Formula; Case; Theory; Remark; Bond length Cl-Hf [Å]; Hydrogen-bond length from H to its acceptor (accepted from O) [Å]; Height above the adsorbate-free surface's top heavy atom [Å]
α-cristobalite SiO2(101) surface with 4.9 single silanol groups per nm²; "Cl atom (in Cl3H2HfO3Zr; bonded to Hf; accepting an H bond from O; one of 3 alike) of the adsorbed product of the step Zr-O-H* + HfCl4 → Zr-O-HfCl3* + HCl (earlier: ZrCl4 binds at O-H and loses Cl as HCl, then H2O replaces the grafted group's Cl with OH, releasing HCl (three times)), areal coverage of 0.61 per square nanometer"; r2SCAN+rVV10; the product may have lower forms; 2.41; 2.41; 2.1